DFT results

Q: What does HSEsol give for C1 Sn1 Ti3 (Pm-3m)?
A: The D(E) averaged from about 0.2 eV below to about 0.2 eV above EF is 0.515 states/eV per atom.

Task: estimate the DFT-LDA result for inverse Heusler Mn2RuSn (-1% (111) biaxial strain).
Answer: calculated band gap Eg 0.0 eV

Q: What does r²SCAN give for Sn2Si2CGe3 (Amm2)?
A: The lattice parameter a is 3.856 Å, the lattice constant b is 7.932 Å, the lattice parameter c is 11.26 Å, the mass per unit volume is 5.046 g cm⁻³, the mean nearest-neighbour distance is 2.282 Å and the min. Ge–1NN distance is 2.343 Å.

Task: estimate the MACE-MPA-0 (machine-learned potential) result for Cr1 Mo1 Ta4 Ti4 (P-1).
Answer: speed of sound (shear waves, polycrystal) 2.075 km/s and Debye temperature from elastic constants 272.1 K

Task: estimate the r²SCAN result for ordered Sr0.5Ca0.5I2 (Cmmm).
Answer: E_form -2.0 eV/atom

Task: estimate the HSE result for ordered In0.75Al0.25As (P3m1).
Answer: softest optical mode frequency at q = 0 (negative if unstable) 39.26 1/cm

Q: What does PET-OMat-S (machine-learned potential) give for Sc2TiTe4 (Cmmm)?
A: The E_form is -1.0 eV/atom.

Task: estimate the SCAN result for ordered Sc0.5In0.25Ga0.25N (Cmmm) (+2.4% (100) biaxial strain).
Answer: calculated band gap Eg 0.4 eV